DFT results

tetragonal CoIr2Al3 [P4/mmm, #123] by r2SCAN meta-GGA (remark: the magnetic order is undecided) -> largest atomic moment 0.74 μB, magnetisation 0.00 T, size of the spin polarisation at Fermi level 0.00 %, lead of parallel spins over the best other order -2 meV per magnetic atom
Eu3GaO [Imma] by r2SCAN meta-GGA -> largest atomic moment 6.66 μB, magnetisation 0.00 T, size of the spin polarisation at Fermi level 0.00 %, lead of parallel spins over the best other order -21 meV per magnetic atom
TaNi2Ru [P42/mmc] by r2SCAN meta-GGA -> largest atomic moment 0.34 μB, magnetisation 0.14 T, size of the spin polarisation at Fermi level 41 %, lead of parallel spins over the best other order 8 meV per magnetic atom
G-phase Ti6Co7Al16 by r2SCAN meta-GGA -> largest atomic moment 0.32 μB, magnetisation 0.11 T, size of the spin polarisation at Fermi level 51 %
monoclinic FeCoB8 [P2/m, #10] by r2SCAN meta-GGA -> largest atomic moment 0.80 μB, magnetisation 0.25 T, size of the spin polarisation at Fermi level 53 %, lead of parallel spins over the best other order 45.8 meV per magnetic atom
ScIr6Cu [Fm-3m] by r2SCAN meta-GGA (remark: the magnetic order is undecided) -> largest atomic moment 0.22 μB, magnetisation 0.16 T, size of the spin polarisation at Fermi level 40 %, lead of parallel spins over the best other order 2.7 meV per magnetic atom
tetragonal Pb15GdPS15 [I4mm, #107] by r²SCAN+rVV10 (remark: the magnetic order is undecided) -> largest atomic moment 6.97 μB, magnetisation 0.10 T, lead of parallel spins over the best other order -2 meV per magnetic atom
orthorhombic Na2Ti5O10 [Cmcm, #63] by r2SCAN meta-GGA (remark: the magnetic order is undecided) -> largest atomic moment 0.40 μB, magnetisation 0.00 T, size of the spin polarisation at Fermi level 0.00 %, lead of parallel spins over the best other order 0.0 meV per magnetic atom
triclinic PbBi25MnThTe7Se11S3 [P1, #1] by r²SCAN+rVV10 (remark: the magnetic order is undecided) -> largest atomic moment 4.42 μB, magnetisation 0.04 T, size of the spin polarisation at Fermi level 2 %, lead of parallel spins over the best other order 0.0 meV per magnetic atom
rhombohedral Ca6ZnMnZr8O24 [R3, #146] by r2SCAN meta-GGA -> largest atomic moment 4.17 μB, magnetisation 0.00 T, lead of parallel spins over the best other order -1 meV per magnetic atom
EuTl3 [P63/mmc] by r2SCAN meta-GGA -> largest atomic moment 6.90 μB, magnetisation 0.00 T, size of the spin polarisation at Fermi level 0.00 %, lead of parallel spins over the best other order -14 meV per magnetic atom
Ni23Ge6Se4 [Cm] by r²SCAN+rVV10 -> largest atomic moment 0.17 μB, magnetisation 0.00 T, size of the spin polarisation at Fermi level 2 %
rhombohedral Ba4CoTa2NbO12 [R-3m, #166] by r2SCAN meta-GGA (remark: the magnetic order is undecided) -> largest atomic moment 2.50 μB, magnetisation 0.12 T, size of the spin polarisation at Fermi level 35 %, lead of parallel spins over the best other order 1 meV per magnetic atom
orthorhombic WTc4CoIr2 [Amm2, #38] by r2SCAN meta-GGA -> largest atomic moment 1.29 μB, magnetisation 0.00 T, size of the spin polarisation at Fermi level 0.00 %, lead of parallel spins over the best other order -33 meV per magnetic atom
tetragonal Ce2Mo3O12 [P-42_1m, #113] by r2SCAN meta-GGA (remark: the magnetic order is undecided) -> largest atomic moment 0.92 μB, magnetisation 0.07 T, lead of parallel spins over the best other order 0.0 meV per magnetic atom
orthorhombic MnTaW6Se16 [Amm2, #38] by r2SCAN meta-GGA -> largest atomic moment 2.30 μB, magnetisation 0.00 T, lead of parallel spins over the best other order -57 meV per magnetic atom